DFT results

At the r2SCAN level, a sheet of TaS5 (P21/m) (1 layer) (remark: doubtful) shows a work function of 4.93 eV. According to HSE06, TiAu2(101) surface (I4/mmm, No. 139) (15.8 Å thick film) has a density of states within about 0.2 eV of the Fermi level of 0.256 states/eV per atom, a spin polarisation near the Fermi level of 11.27 % and a largest spin moment on one atom of 1.172 μB. According to r2SCAN, Ag_{Mg}^× in Mg2YAg (Cmcm, No. 63) (32-site supercell) has a mean outward shift of the defect site's first shell of neighbours of -0.040 Å and a largest shift of a host atom of 0.101 Å. At the SevenNet-l3i5 (machine-learned potential) level, Mg_{i}^× in Mg2Rh2Zn (P4/mbm, No. 127) (relative to the pure elements, supercell of 40 atoms) shows a formation energy of -0.15 eV. At the r2SCAN level, SrCaZn2Sn2 (P3m1) (remark: doubtful: it relaxed to a cell whose proportions differ from the given one's by over 8%) shows a density of states within about 0.2 eV of the Fermi level of 0.175 states/eV per atom, a shear modulus (Hill average) of 34.60 GPa, a Young's modulus (Hill average) of 82.42 GPa, an elastic constant C11 of 122.3 GPa, an elastic constant C12 of 29.21 GPa and an elastic constant C13 of 21.56 GPa. According to RPA@r²SCAN, K2TaNbO6 (Fm-3m, No. 225) has an energy of mixing from KTaO3 and KNbO3 in the Pm-3m structure of -1.208 meV/atom. According to r2SCAN, Hf_{Pd} in L12 PdCu3 (1 of 8 replaced) has a lattice constant a of 3.692 Å, a mean distance from the doped site to its 12 nearest neighbours of 2.648 Å and a change in volume per atom of 1.667 %. Experiment gives undoped Mg2SiO4 (forsterite, Pnma) an optical gap of 7.5 eV (single crystal, onset of absorption, possibly excitonic, band gap may be higher, optical transmission). According to HISS, Mo_{Mg} in Mg2SiO4 (Fd-3m, No. 227) (1 of 16 replaced) (remark: doubtful) has a calculated widest gap near the Fermi level of 3.906 eV.